Within rev-vdW-DF2, formation of cyclo[C(CCH3)CCHCHCH]* and H* from cyclo[C(CCH3)CHCHCHCH]* on the NiAl(110) facet with Al/Ni termination (remark: this method missed its lab check) is found to have an activation barrier from the adsorbed reactant of 0.54 eV. Sr-deficient perovskite SrTiO3 with 1 Sr-site vacancy and 2 Sr-site Y per 8 f.u. (lowest arrangement found, stress-free, space group Pmm2) was studied in r²SCAN+rVV10 (remark: not checked against measurements), where its largest displacement of O from its ideal site equals 0.46 Å. Within DFT (r2SCAN), an ordered alloy with Y on 1 of 8 Al sites in AlN [P63mc] (wurtzite structure, neutral Al7YN8 cell of symmetry P3m1, in tension along [0001], other stresses relaxed) is found to have a transverse strain (perpendicular to the load and to [2-1-10], at 13.8% tensile strain) of -2.1 % and a transverse strain (perpendicular to the load and to [2-1-10], at 15% tensile strain) of -2.1 %. the gas-phase dissociation ScMe → Sc + CH3 was studied in r²SCAN-D4//ωB97X-D3(BJ) (remark: not checked against measurements), where its bond dissociation energy at 0 K equals 2.46 eV. HNMe2 adsorbed on Si0.5Ge0.5(100)-(2×1), with one Cl on each dimer atom (coverage 0.82 per nm², intact) was studied in rev-vdW-DF2//r²SCAN+rVV10 (remark: not checked against measurements; one random arrangement of the alloy; a bond of the surface opens), where its adsorption energy (negative if bound) equals -0.55 eV. Within ωB97X-D3(BJ), gaseous SiH2(CH2CH3)(N(CH3)2) is found to have a dipole moment of 0.84 D. gaseous W(CO)(PH3) (name: carbonyl(phosphine)tungsten) was studied in ωB97M-V//ωB97X-D3(BJ) (remark: the singlet is spin-contaminated, so the true gap is probably about twice this), where its electronic energy of the singlet relative to the triplet equals 0.27 eV. Within HSE06 ΔSCF on r²SCAN geometries, an O atom (neighbours Ga at 1.86 Å (which has 4 O), Zn at 2.05 Å (5 O), Ga at 2.06 Å (3 O), In at 2.36 Å (5 O); 2.63 Å from the defect) at an O vacancy (charge 0; the missing O was bonded to 2 In, 1 Ga and 1 Zn; nearest metals Ga at 1.5 Å, Zn at 2.2 Å, In at 2.3 Å, In at 2.8 Å and Ga at 3.3 Å) in InGaZnO4 quenched into the amorphous state at 270 K ps⁻¹ (remark: not checked against measurements; a learned potential made the glass) is found to have a core-level O 1s binding-energy shift (relative to its element's mean in the defect-free film) of -0.03 eV.